Within r²SCAN+rVV10, Ba2FeNbO6 in P4/mmm, tetragonal (remark: not the ground state) is found to have a net moment of 0.47 μB per atom.

Within PBE+U, SrTlVO4 in P212121, orthorhombic is found to have a net moment of 0.00 μB per atom.

GdLuGaAlO6 in Cm, monoclinic (constrained to the LuInGaAlO6 lattice) was studied in GGA-PBE, where its net moment equals 0.70 μB per atom.

Within r²SCAN, Sr2ScMnO5F in Pmmm, orthorhombic (remark: not the ground state) is found to have a net moment of 0.31 μB per atom.

Cr5CuGe3 in P63/mcm was studied in GGA-PBE, where its net moment equals 0.78 μB per atom.

Within rSCAN, Fe3Co3Pt2 in Pmmm (+2.25% uniaxial strain along [100], other dimensions held) is found to have a net moment of 1.90 μB per atom.

Cr2Zr2C3Si in P3m1, trigonal was studied in LDA, where its net moment equals 0.16 μB per atom.

Within rev-vdW-DF2, CuCl2 in Pnnm (-2% biaxial strain in the (010) plane) is found to have a net moment of 0.29 μB per atom.

Within PBE+U, Eu2AgSi3 in Fddd, orthorhombic is found to have a net moment of 2.37 μB per atom.

Within GGA-PBE, Co3NiCu in R3m is found to have a net moment of 1.09 μB per atom.

Within GGA-PBEsol, Ca2TiMnO6 in Fm-3m (remark: not the ground state) is found to have a net moment of 0.30 μB per atom.

Within r²SCAN, ZrMoMn2Ru4 in R-3m, rhombohedral is found to have a net moment of 1.04 μB per atom.